First-principles data

Formula  System  Method  Remark  Result
•N≡Ga2Al dangling bond with an added F, near the interface of Si3N4 on polar-face Al0.25Ga0.75N  1.1 Å into the Al0.25Ga0.75N from its (000-1) nitrogen-face interface with Si3N4 (interface 2)  HSE06  one site in one model; a lower structure may be missing; the passivant doesn't stay bonded at the defect; the defect moves or rebonds away from this site; this method missed its lab check  thermodynamic charge transition level ε(0/-1) referenced to the Al0.25Ga0.75N valence band maximum 1.90 eV; thermodynamic charge transition level ε(-1/-2) referenced to the Al0.25Ga0.75N valence band maximum 1.99 eV
interstitial H near the interface of SiO2 on the polar faces of Al0.25Ga0.75N  3.6 Å on the a-SiO2 side of interface 1, Al0.25Ga0.75N(0001) metal face, +1 state bonded to 1 O, -1 state bonded to 1 Si  r²SCAN  one site in one model; one charge is only metastable; the defect moves or rebonds away from this site; not converged with the cell's size; its depth differs with its charge; the same calculation in HSE06 missed its lab check  thermodynamic charge transition level ε(+1/0) referenced to the Al0.25Ga0.75N valence band maximum 3.74 eV
substitutional N on the O site near the interface of Al2O3 on Al0.25Ga0.75N(0001)  interface 2 between Al0.25Ga0.75N (N face, (000-1)) and amorphous Al2O3, 1.7 Å into the Al2O3, 3 Al nearest neighbours  HSE06  one site in one model; includes a wider rearrangement of the stack; not converged with the cell's size; this method missed its lab check  thermodynamic charge transition level ε(+2/0) referenced to the Al0.25Ga0.75N valence band maximum 0.80 eV; distance below the Al0.25Ga0.75N CBM of the Fermi level at which charge states +2 and 0 have equal formation energy 2.92 eV; thermodynamic transition level ε(+2/0) relative to the valence band maximum of amorphous Al2O3 1.69 eV; (+2/0) charge transition level below the CBM of amorphous Al2O3 3.75 eV